DFT results

With r2SCAN, we obtain for Ca2Al3Si (calcium aluminum silicide) [R-3m] a reflectivity for light of wavelength 450 nm of 56 %, a reflectivity for light of wavelength 550 nm of 57 %, a reflectivity for light of wavelength 633 nm of 61 % and a reflectivity for light of wavelength 650 nm of 62 %.

Calculations on Dy2ReC2 (dysprosium rhenium carbide) [Pnma] with r2SCAN yield a reflectivity for light of wavelength 450 nm of 43 %, a reflectivity for light of wavelength 550 nm of 41 %, a reflectivity for light of wavelength 633 nm of 42 % and a reflectivity for light of wavelength 650 nm of 43 %.

Calculations on the Ta-V compound Ta6V7 [R-3m] with r2SCAN yield a reflectivity for light of wavelength 450 nm of 61 %, a reflectivity for light of wavelength 550 nm of 61 %, a reflectivity for light of wavelength 633 nm of 60 % and a reflectivity for light of wavelength 650 nm of 60 %.

Calculations on Y3Se2 (yttrium selenide) [P-3m1] with r2SCAN+rVV10 yield a reflectivity for light of wavelength 450 nm of 28 %, a reflectivity for light of wavelength 550 nm of 56 %, a reflectivity for light of wavelength 633 nm of 59 % and a reflectivity for light of wavelength 650 nm of 58 %.

Calculations on the Ba-Mg-Cu-Sn compound Ba2MgCu3Sn4 [P-4m2] with r2SCAN yield a reflectivity for light of wavelength 450 nm of 42 %, a reflectivity for light of wavelength 550 nm of 38 %, a reflectivity for light of wavelength 633 nm of 45 % and a reflectivity for light of wavelength 650 nm of 46 %.

With r2SCAN, we obtain for NbNiP2 (niobium nickel phosphide) [P63/mmc] a reflectivity for light of wavelength 450 nm of 37 %, a reflectivity for light of wavelength 550 nm of 50 %, a reflectivity for light of wavelength 633 nm of 47 % and a reflectivity for light of wavelength 650 nm of 47 %.

With r2SCAN, we obtain for the Sc-Ni-In compound ScNi5In7 [Imm2] a reflectivity for light of wavelength 450 nm of 53 %, a reflectivity for light of wavelength 550 nm of 53 %, a reflectivity for light of wavelength 633 nm of 50 % and a reflectivity for light of wavelength 650 nm of 51 %.

Calculations on Ca2Pd6Sb (calcium palladium antimonide) [C2/m] with r2SCAN yield a reflectivity for light of wavelength 450 nm of 50 %, a reflectivity for light of wavelength 550 nm of 53 %, a reflectivity for light of wavelength 633 nm of 56 % and a reflectivity for light of wavelength 650 nm of 57 %.

With r2SCAN, we obtain for the Y-Cu-Ga compound YCu3Ga2 [Cmmm] a reflectivity for light of wavelength 450 nm of 45 %, a reflectivity for light of wavelength 550 nm of 54 %, a reflectivity for light of wavelength 633 nm of 52 % and a reflectivity for light of wavelength 650 nm of 52 %.

With r2SCAN, we obtain for the La-Mg-Pt-Zn compound La2MgPt3Zn4 [P-4m2] a reflectivity for light of wavelength 450 nm of 41 %, a reflectivity for light of wavelength 550 nm of 53 %, a reflectivity for light of wavelength 633 nm of 63 % and a reflectivity for light of wavelength 650 nm of 64 %.

Calculations on Ti3CrIr2 [P4/mmm] with r2SCAN yield a reflectivity for light of wavelength 450 nm of 53 %, a reflectivity for light of wavelength 550 nm of 55 %, a reflectivity for light of wavelength 633 nm of 56 % and a reflectivity for light of wavelength 650 nm of 56 %.

With r2SCAN, we obtain for HfNi7As2 (hafnium nickel arsenide) [I4/mmm] a reflectivity for light of wavelength 450 nm of 54 %, a reflectivity for light of wavelength 550 nm of 58 %, a reflectivity for light of wavelength 633 nm of 61 % and a reflectivity for light of wavelength 650 nm of 62 %.

Calculations on BiTiGeO6 [P-31c] with r2SCAN yield a reflectivity for light of wavelength 450 nm of 25 %, a reflectivity for light of wavelength 550 nm of 20 %, a reflectivity for light of wavelength 633 nm of 20 % and a reflectivity for light of wavelength 650 nm of 20 %.

With r2SCAN, we obtain for the Zr-Co-Pd compound Zr4CoPd [P4/mcc] a reflectivity for light of wavelength 450 nm of 53 %, a reflectivity for light of wavelength 550 nm of 58 %, a reflectivity for light of wavelength 633 nm of 62 % and a reflectivity for light of wavelength 650 nm of 63 %.

With r2SCAN, we obtain for ScHf3N (scandium hafnium nitride) [Pmn21] a reflectivity for light of wavelength 450 nm of 49 %, a reflectivity for light of wavelength 550 nm of 48 %, a reflectivity for light of wavelength 633 nm of 51 % and a reflectivity for light of wavelength 650 nm of 51 %.

With r2SCAN, we obtain for the Ca-Ag-Zn compound CaAgZn [C2/m] a reflectivity for light of wavelength 450 nm of 72 %, a reflectivity for light of wavelength 550 nm of 73 %, a reflectivity for light of wavelength 633 nm of 70 % and a reflectivity for light of wavelength 650 nm of 69 %.